Calculated properties

With r2SCAN+rVV10//rev-vdW-DF2, we obtain for SiHCl* → SiH* + Cl* on the Si-terminated (10-11) surface of hexagonal MoSi<sub>2</sub> (remark: not checked against measurements) a reaction energy with each species adsorbed separately of -0.62 eV.